DFT results

InGaZnO4 in the amorphous phase, O atom (bonded to 1 In, 1 Ga and 1 Zn; 3.69 Å from the defect) at interstitial H (charge -1; as a hydroxyl; nearest metals Zn at 2.4 Å, Ga at 2.4 Å, Zn at 2.5 Å, In at 2.7 Å and In at 2.8 Å)
functional: r²SCAN
remark: not checked against measurements; a learned potential made the glass; metals trap two of the electrons, and in HSE06 such forms are almost never as stable as charge +1; without the cell's charged background, about 0.2 eV higher per unit of positive charge; with the core hole its sign may differ
initial-state chemical shift of the O 1s binding energy from its mean in the defect-free film: -0.06 eV
defect-induced initial-state shift in the O 1s binding energy of the same atom: 0.08 eV

amorphous In-Ga-Zn oxide (In:Ga:Zn = 5:1:3), O atom (bonded to 3 In; 2.94 Å from the defect) at an O vacancy holding one H (charge -1; as H on metal; the missing O was bonded to 2 In, 1 Ga and 1 Zn; nearest metals In at 1.8 Å, In at 1.9 Å, In at 2.7 Å, In at 3.3 Å and Ga at 3.6 Å)
functional: r²SCAN
remark: not checked against measurements; a learned potential made the glass; it may ionize in a larger cell; metals trap two of the electrons, and in HSE06 such forms are almost never as stable as charge +1; without the cell's charged background, about 0.2 eV higher per unit of positive charge; with the core hole its sign may differ
initial-state chemical shift of the O 1s binding energy from its mean in the defect-free film: -0.36 eV
defect-induced initial-state shift in the O 1s binding energy of the same atom: 0.25 eV

amorphous InGaZnO_x (In/Ga/Zn molar ratio 3/2/1), O atom (bonded to 3 In and 1 Ga; 3.59 Å from the defect) at interstitial H (charge -1; as a hydroxyl; nearest metals Ga at 2.4 Å, Zn at 2.6 Å, In at 2.7 Å, Ga at 2.8 Å and In at 2.9 Å)
functional: r²SCAN
remark: not checked against measurements; a learned potential made the glass; it may ionize in a larger cell; metals trap two of the electrons, and in HSE06 such forms are almost never as stable as charge +1; without the cell's charged background, about 0.2 eV higher per unit of positive charge; with the core hole its sign may differ
initial-state chemical shift of the O 1s binding energy from its mean in the defect-free film: 0.32 eV
defect-induced initial-state shift in the O 1s binding energy of the same atom: 0.01 eV

Ga2O3 in the amorphous phase, O atom (bonded to 3 Ga; 3.52 Å from the defect) at an O vacancy (charge +2; the missing O was bonded to 3 Ga; nearest metals Ga at 2.3 Å, Ga at 2.4 Å, Ga at 2.7 Å, Ga at 3.0 Å and Ga at 3.3 Å)
functional: r²SCAN
remark: not checked against measurements; a learned potential made the glass; without the cell's charged background, about 0.2 eV higher per unit of positive charge; with the core hole its sign may differ
initial-state chemical shift of the O 1s binding energy from its mean in the defect-free film: -0.45 eV
defect-induced initial-state shift in the O 1s binding energy of the same atom: -0.58 eV

amorphous In-Ga-O with In:Ga = 1:5, O atom (bonded to 4 Ga; to 3 Ga without the defect; 3.50 Å from the defect) at an O vacancy holding one H (charge -1; as H on metal; the missing O was bonded to 3 Ga; nearest metals Ga at 1.6 Å, In at 1.8 Å, Ga at 2.1 Å, Ga at 3.1 Å and Ga at 3.4 Å)
functional: r²SCAN
remark: not checked against measurements; a learned potential made the glass; metals trap two of the electrons, and in HSE06 such forms are almost never as stable as charge +1; without the cell's charged background, about 0.2 eV higher per unit of positive charge; with the core hole its sign may differ
initial-state chemical shift of the O 1s binding energy from its mean in the defect-free film: 0.35 eV
defect-induced initial-state shift in the O 1s binding energy of the same atom: 0.01 eV

amorphous In-Zn-O with In:Zn = 1:5, O atom (neighbours Zn at 1.97 Å (which has 3 O), Zn at 1.97 Å (4 O), Zn at 1.98 Å (4 O), In at 2.13 Å (5 O); 3.66 Å from the defect) at an O vacancy holding one H (charge +1; as H on metal; the missing O was bonded to 1 In and 3 Zn; nearest metals Zn at 1.9 Å, Zn at 2.0 Å, In at 2.4 Å, Zn at 2.8 Å and Zn at 3.1 Å)
functional: r²SCAN
remark: not checked against measurements; a learned potential made the glass; without the cell's charged background, about 0.2 eV higher per unit of positive charge; with the core hole its sign may differ
initial-state chemical shift of the O 1s binding energy from its mean in the defect-free film: 0.65 eV
defect-induced initial-state shift in the O 1s binding energy of the same atom: 0.41 eV

amorphous In-Ga-O with In:Ga = 1:1, O atom (bonded to 1 In and 2 Ga; 2.90 Å from the defect) at interstitial H (charge +1; as a hydroxyl; nearest metals Ga at 2.4 Å, Ga at 2.5 Å, In at 2.5 Å, In at 2.6 Å and Ga at 3.1 Å)
functional: r²SCAN
remark: not checked against measurements; a learned potential made the glass; without the cell's charged background, about 0.2 eV higher per unit of positive charge; with the core hole its sign may differ
initial-state chemical shift of the O 1s binding energy from its mean in the defect-free film: -0.39 eV
defect-induced initial-state shift in the O 1s binding energy of the same atom: 0.03 eV

amorphous InGaZnO_x (In/Ga/Zn molar ratio 2/3/1), O atom (bonded to 2 In and 2 Ga; 2.58 Å from the defect) at interstitial H (charge -1; as H on metal; nearest metals In at 1.8 Å, Ga at 1.8 Å, Zn at 2.8 Å, Ga at 3.0 Å and In at 3.1 Å)
functional: r²SCAN
remark: not checked against measurements; a learned potential made the glass; usually not the lowest form at this charge; without the cell's charged background, about 0.2 eV higher per unit of positive charge; with the core hole its sign may differ
initial-state chemical shift of the O 1s binding energy from its mean in the defect-free film: -0.01 eV
defect-induced initial-state shift in the O 1s binding energy of the same atom: -0.43 eV

amorphous In-Ga-Zn oxide (In:Ga:Zn = 1:3:6), O atom (bonded to 1 Ga and 2 Zn; 3.89 Å from the defect) at interstitial H (charge +1; as a hydroxyl; nearest metals Zn at 2.4 Å, Ga at 2.5 Å, Zn at 2.6 Å, Zn at 2.8 Å and Zn at 2.9 Å)
functional: r²SCAN
remark: not checked against measurements; a learned potential made the glass; without the cell's charged background, about 0.2 eV higher per unit of positive charge; with the core hole its sign may differ
initial-state chemical shift of the O 1s binding energy from its mean in the defect-free film: 0.23 eV
defect-induced initial-state shift in the O 1s binding energy of the same atom: 0.03 eV

amorphous Ga-Zn-O with Ga:Zn = 1:1, O atom (bonded to 1 Ga and 3 Zn; 3.50 Å from the defect) at an O vacancy (charge +2; the missing O was bonded to 1 Ga and 3 Zn; nearest metals Zn at 2.0 Å, Zn at 2.3 Å, Zn at 2.5 Å, Ga at 3.2 Å and Ga at 3.2 Å)
functional: r²SCAN
remark: not checked against measurements; a learned potential made the glass; includes a lasting rearrangement of the glass; without the cell's charged background, about 0.2 eV higher per unit of positive charge; with the core hole its sign may differ
initial-state chemical shift of the O 1s binding energy from its mean in the defect-free film: 0.88 eV
defect-induced initial-state shift in the O 1s binding energy of the same atom: 0.42 eV

amorphous In-Zn-O with In:Zn = 1:3, O atom (bonded to 2 In and 2 Zn; 2.82 Å from the defect) at an O vacancy (charge +2; the missing O was bonded to 2 In and 2 Zn; nearest metals Zn at 1.8 Å, Zn at 2.4 Å, In at 2.6 Å, Zn at 2.6 Å and In at 2.7 Å)
functional: r²SCAN
remark: not checked against measurements; a learned potential made the glass; without the cell's charged background, about 0.2 eV higher per unit of positive charge; with the core hole its sign may differ
initial-state chemical shift of the O 1s binding energy from its mean in the defect-free film: -0.39 eV
defect-induced initial-state shift in the O 1s binding energy of the same atom: 0.22 eV

amorphous In-Ga-O with In:Ga = 3:1, O atom (bonded to 3 In; 2.73 Å from the defect) at an O vacancy holding two H (charge +2; as one H on metal and a hydroxyl; the missing O was bonded to 3 In; nearest metals In at 1.8 Å, In at 2.2 Å, In at 2.3 Å, In at 3.7 Å and In at 3.7 Å)
functional: r²SCAN
remark: not checked against measurements; a learned potential made the glass; without the cell's charged background, about 0.2 eV higher per unit of positive charge; with the core hole its sign may differ
initial-state chemical shift of the O 1s binding energy from its mean in the defect-free film: 0.16 eV
defect-induced initial-state shift in the O 1s binding energy of the same atom: 0.33 eV

amorphous InGaZnO_x (In/Ga/Zn molar ratio 5/1/6), O atom (bonded to 2 In and 2 Zn; 2.78 Å from the defect) at interstitial H (charge +1; as a hydroxyl; nearest metals Zn at 2.4 Å, Zn at 2.5 Å, In at 2.5 Å, Zn at 2.5 Å and Ga at 2.6 Å)
functional: r²SCAN
remark: not checked against measurements; a learned potential made the glass; without the cell's charged background, about 0.2 eV higher per unit of positive charge; with the core hole its sign may differ
initial-state chemical shift of the O 1s binding energy from its mean in the defect-free film: 0.33 eV
defect-induced initial-state shift in the O 1s binding energy of the same atom: 0.08 eV

amorphous InGaZnO_x (In/Ga/Zn molar ratio 1/2/1), O atom (bonded to 2 In and 2 Zn; 3.17 Å from the defect) at an O vacancy (charge 0; the missing O was bonded to 1 In, 2 Ga and 1 Zn; nearest metals Ga at 1.6 Å, In at 1.6 Å, Zn at 1.9 Å, Ga at 3.2 Å and Ga at 3.2 Å)
functional: r²SCAN
remark: not checked against measurements; a learned potential made the glass; includes a lasting rearrangement of the glass; with the core hole its sign may differ
initial-state chemical shift of the O 1s binding energy from its mean in the defect-free film: -0.14 eV
defect-induced initial-state shift in the O 1s binding energy of the same atom: -0.17 eV

amorphous InGaZnO_x (In/Ga/Zn molar ratio 1/4/1), O atom (bonded to 1 In, 1 Ga and 1 Zn; 3.74 Å from the defect) at interstitial H (charge -1; as H on metal; nearest metals Ga at 1.6 Å, Ga at 1.7 Å, Ga at 2.9 Å, Ga at 3.1 Å and Ga at 3.2 Å)
functional: r²SCAN
remark: not checked against measurements; a learned potential made the glass; usually not the lowest form at this charge; without the cell's charged background, about 0.2 eV higher per unit of positive charge; with the core hole its sign may differ
initial-state chemical shift of the O 1s binding energy from its mean in the defect-free film: -0.21 eV
defect-induced initial-state shift in the O 1s binding energy of the same atom: -0.05 eV

amorphous In-Ga-Zn oxide (In:Ga:Zn = 10:1:1), O atom (bonded to 3 In; 2.78 Å from the defect) at an O vacancy holding one H (charge +1; as H on metal; the missing O was bonded to 3 In; nearest metals In at 2.1 Å, In at 2.2 Å, In at 2.3 Å, In at 3.5 Å and In at 3.8 Å)
functional: r²SCAN
remark: not checked against measurements; a learned potential made the glass; without the cell's charged background, about 0.2 eV higher per unit of positive charge; with the core hole its sign may differ
initial-state chemical shift of the O 1s binding energy from its mean in the defect-free film: -0.12 eV
defect-induced initial-state shift in the O 1s binding energy of the same atom: 0.18 eV